Computed values

SnSi9 in Cm by LDA => theoretical largest eigenvalue gap in the neighborhood of the Fermi level 0.220 eV, theoretical HOMO-LUMO gap 0.220 eV
magnesium tetraboride in Pnma, Co on the B site (4-fold site), substituted fraction x = 1/32 by GGA-PBEsol => theoretical largest eigenvalue gap in the neighborhood of the Fermi level 0.221 eV, theoretical HOMO-LUMO gap 0.221 eV
Be2PN3 in Cmc21, Se substituting for N (next to 3 Be and 1 P), 1 in 18 by mBEEF => theoretical largest eigenvalue gap in the neighborhood of the Fermi level 1.877 eV, theoretical HOMO-LUMO gap 0.822 eV
SrAsH in P21/m, neutral As vacancy, supercell of 48 atoms by r²SCAN => theoretical largest eigenvalue gap in the neighborhood of the Fermi level 1.092 eV, theoretical HOMO-LUMO gap 0.000 eV
Cu2ZrS3, neutral S vacancy (next to 2 Cu and 2 Zr) in a sheet, supercell of 36 atoms by HSE => theoretical largest eigenvalue gap in the neighborhood of the Fermi level 1.411 eV, theoretical HOMO-LUMO gap 1.411 eV
CdIn2O4 in I41/amd, As substituting for Cd, 1 in 4 by TASK => theoretical largest eigenvalue gap in the neighborhood of the Fermi level 1.697 eV, theoretical HOMO-LUMO gap 0.000 eV
SiGeO4 in Cmmm, V substituting for Si, 1 in 4 by HSE (remark: doubtful) => theoretical largest eigenvalue gap in the neighborhood of the Fermi level 3.075 eV
MgAl2O4 in Cmcm, Cd substituting for Al, 1 in 20 by TPSSh => theoretical largest eigenvalue gap in the neighborhood of the Fermi level 4.915 eV, theoretical HOMO-LUMO gap 0.999 eV, net spin magnetization integrated over the cell 1 μB, maximum local spin moment 0.317 μB
Cs4CdZnPb2 in C2/m by GGA-PBEsol => theoretical largest eigenvalue gap in the neighborhood of the Fermi level 0.347 eV, theoretical HOMO-LUMO gap 0.347 eV
Sr6ZrO8 in Fm-3m by r²SCAN => theoretical largest eigenvalue gap in the neighborhood of the Fermi level 4.290 eV, theoretical HOMO-LUMO gap 4.290 eV
RbScCr2O8 in C2/m by PBE0 => theoretical largest eigenvalue gap in the neighborhood of the Fermi level 4.629 eV, theoretical HOMO-LUMO gap 4.629 eV
SnPt4S10 in P-1, Rh on the Pt site (site 2 of 2), substituted fraction x = 1/8 by rVV10 => theoretical largest eigenvalue gap in the neighborhood of the Fermi level 0.427 eV, theoretical HOMO-LUMO gap 0.000 eV